r2SCAN meta-GGA run on body-centered cubic Ta, neutral vacancy, 32 atoms per supercell, pure elements as reference finished: formation energy E_f = 3.00 eV; vs experiment: Ta (Im-3m): vacancy formation energy 2.8 eV (monovacancy formation enthalpy, positron annihilation)
PBE+D3(BJ) run on chalcopyrite CuAlTe2, Zn incorporated on the Al sublattice, 1-in-8 replacement finished: ΔE_sub = 0.32 eV
DFT (PBEsol) run on tetragonal Hf2Ni2SiGe (space group P-4m2, #115) finished: atomic volume = 16.0 Å3/atom
DFT (PBEsol) run on Cu2Ga2SeS3 (space group I4/mmm) (remark: doubtful: the cell and its end members may not have kept one structure) finished: ΔE_mix vs. P4/mmm CuGaSe2 and P4/mmm CuGaS2 = 23.05 meV/atom
r2SCAN+rVV10 run on tetragonal YScInN3 (space group I4mm, #107) finished: enthalpy of formation = -1.39 eV/atom
PET-OMat-S (machine-learned potential) run on Ga3Sn (space group Cm), (010) surface, 7.8 Å film finished: surface energy = 0.22 J m⁻²
DFT (PBEsol) run on trigonal TiNbCN (space group P3m1, #156) finished: mean density of states in a window of roughly ±0.4 eV centred on E_F = 0.293 states/eV per atom
DFT (PBEsol) run on HfZr3 (space group P63/mmc) finished: a-axis lattice constant = 6.355 Å, lattice parameter c = 5.090 Å
PBE+D3(BJ) run on NbO2 (space group P63/mmc), sheet, 2 layers finished: WF = 7.08 eV
optB86b-vdW run on InGaNAs (space group P3m1), (11-20) surface, 5.6 Å film finished: ionization potential = 5.24 eV
DFT (PBEsol) run on monoclinic Li4H8O4I2BrCl (space group Pm, #6) finished: crystal density = 2.929 g/cc, ⟨d_NN⟩ = 1.482 Å, a-axis lattice constant = 5.763 Å, b-axis lattice constant = 7.880 Å, lattice parameter c = 5.861 Å, β (conventional cell) = 92.42 deg
DFT (PBE) run on Li8SrCaB4O12 (space group P2/m) finished: average electron effective mass = 0.60 m0
revPBE run on orthorhombic IrMoO5 (010) surface (space group Amm2, #38), slab thickness = 3.9 Å finished: mean density of states in a window of roughly ±0.2 eV centred on E_F = 0.249 states/eV per atom
PET-MAD-S 1.6 (machine-learned potential) run on Sc2Ga2AlN5 (space group R-3m), neutral Sc-on-Al antisite, 40-atom cell, from the pure elements finished: formation energy E_f = -1.10 eV
DFT-LDA run on trigonal TaMoS2Se2 (space group P3m1, #156), neutral Ta on the Mo site, 24 atoms per supercell, pure elements as reference (remark: doubtful: it includes the strain energy of another functional's geometry) finished: formation energy E_f = -0.57 eV
MACE-MPA-0 (machine-learned potential) run on trigonal TiPtS2Se2 (space group P-3m1, #164), P incorporated on the S sublattice, 1-in-8 replacement (remark: doubtful: it includes the strain energy of another functional's geometry) finished: ΔE_sub = 1.43 eV
DFT (PBE) run on trigonal ordered Mg0.5Zn0.5O (11-20) surface (space group P3m1, #156), slab thickness = 9.9 Å finished: surface energy = 1.10 J m⁻²
DFT (PBE) run on orthorhombic BaCaTi2O6 (space group Amm2, #38), F incorporated on the O sublattice (3-fold site), 1-in-18 replacement (remark: doubtful: it includes the strain energy of another functional's geometry) finished: ΔE_sub = -0.34 eV
DFT (PBEsol) run on low cristobalite (SiO2), (001)-oriented surface, slab thickness = 7.0 Å finished: conduction band minimum below the vacuum level = 4.47 eV; vs experiment: SiO2 (amorphous): electron affinity 0.9 eV (298 K)
DFT (PBE) run on orthorhombic Sr2HfZrO6 (space group Pmna, #53) (remark: doubtful: it includes the strain energy of another functional's geometry) finished: enthalpy of formation = -3.30 eV/atom
revPBE run on orthorhombic WO2 (space group Fddd, #70) finished: calculated bandgap = 0.00 eV
r2SCAN+D3(BJ)-ATM run on normal spinel Zn2SnO4 finished: Hill shear modulus = 53.79 GPa, E_VRH = 146.6 GPa, C11 = 215.1 GPa, C12 = 158.7 GPa, C44 = 82.78 GPa, VRH Poisson's ratio = 0.362
DFT-LDA run on Ga4AsP3 (space group P-43m) finished: Hill shear modulus = 53.71 GPa, E_VRH = 133.3 GPa, ΔE_mix vs. F-43m GaP and F-43m GaAs = 6.723 meV/atom, VRH Poisson's ratio = 0.241, H_V (empirical estimate) = 8.110 GPa, polycrystalline longitudinal sound velocity = 5.869 km s⁻¹
PET-OMat-S (machine-learned potential) run on HfWN2O2 (space group Pc) finished: bulk modulus B = 227 GPa